r2SCAN run on Ag2AsNaS4 (space group I-42m) finished: computed minimum direct band gap = 1.54 eV
HSE06 run on AgO2Y (space group P63/mmc) finished: computed minimum direct band gap = 4.35 eV, computed band gap in the presence of spin-orbit coupling = 3.82 eV
r2SCAN+rVV10 run on CuLa2RbSe4 (space group Cmcm) finished: computed minimum direct band gap = 1.26 eV
HSE06 run on C13H15NO4 (space group P-1) finished: computed minimum direct band gap = 3.89 eV, computed band gap in the presence of spin-orbit coupling = 3.81 eV
HSE06 run on AgMnRbSe2 (space group Cmme) finished: computed minimum direct band gap = 2.69 eV
HSE06 run on CeCl2GeLa (space group P3m1) finished: computed minimum direct band gap = 0.79 eV
HSE06 run on Br6HoInSr (space group P-31c) (remark: 4f levels left out) finished: computed minimum direct band gap = 4.04 eV
HSE06 run on Ca3S7Sn2 (space group P63) finished: computed minimum direct band gap = 2.51 eV, computed band gap in the presence of spin-orbit coupling = 2.50 eV, computed min. direct gap (incl. SOC) = 2.52 eV
HSE06 run on NpO4Tl (space group C2/c) finished: computed minimum direct band gap = 3.07 eV, computed band gap in the presence of spin-orbit coupling = 2.62 eV, computed min. direct gap (incl. SOC) = 2.72 eV
HSE06 run on AlBS4Zn (space group I-4) finished: computed minimum direct band gap = 4.11 eV, computed band gap in the presence of spin-orbit coupling = 4.07 eV
HSE06 run on CuPS3Tl (space group P21/c) finished: computed minimum direct band gap = 3.09 eV, computed band gap in the presence of spin-orbit coupling = 2.71 eV, computed min. direct gap (incl. SOC) = 2.77 eV
HSE06 run on RbMg4Bi2Sb (space group P4/mmm) finished: computed minimum direct band gap = 1.27 eV, computed band gap in the presence of spin-orbit coupling = 0.77 eV, computed min. direct gap (incl. SOC) = 0.81 eV
HSE06 run on Ca2Sn2S5 (space group Cmc21) finished: computed minimum direct band gap = 1.92 eV, computed band gap in the presence of spin-orbit coupling = 1.83 eV, computed min. direct gap (incl. SOC) = 1.92 eV
HSE06 run on CuO4PTl (space group C2/c) finished: computed minimum direct band gap = 3.48 eV, computed band gap in the presence of spin-orbit coupling = 3.42 eV
r2SCAN run on Ba4F2O3 (space group C2/m) finished: computed minimum direct band gap = 3.52 eV
HSE06 run on CaCl5Cs2Tl (space group P4/mmm) finished: computed minimum direct band gap = 4.58 eV, computed band gap in the presence of spin-orbit coupling = 4.29 eV, computed min. direct gap (incl. SOC) = 4.29 eV
HSE06 run on GaKOS (space group Pmc21) finished: computed minimum direct band gap = 3.95 eV, computed band gap in the presence of spin-orbit coupling = 3.73 eV
r2SCAN+rVV10 run on BrTeY (space group Pmmn) finished: computed minimum direct band gap = 1.73 eV, computed band gap in the presence of spin-orbit coupling = 1.48 eV
HSE06 run on C12H12O3S (space group P-1) finished: computed minimum direct band gap = 4.13 eV, computed band gap in the presence of spin-orbit coupling = 4.09 eV
HSE06 run on denningite-type CuMnO10Te4 finished: computed minimum direct band gap = 3.33 eV, computed band gap in the presence of spin-orbit coupling = 3.33 eV
HSE06 run on Ge2ON2 (space group Cc) finished: computed minimum direct band gap = 4.45 eV, computed band gap in the presence of spin-orbit coupling = 4.25 eV
HSE06 run on SSeZr (space group Pmn21) finished: computed minimum direct band gap = 1.28 eV, computed band gap in the presence of spin-orbit coupling = 1.13 eV; vs expt.: SSeZr (P-3m1): band gap = 1.46 eV (single crystal, n-type, approximate)
HSE06 run on N4PmSmY2 (space group P2/m) (remark: 4f levels left out) finished: computed minimum direct band gap = 0.81 eV
HSE06 run on Li4CoFeO6 (space group P1) finished: computed minimum direct band gap = 2.07 eV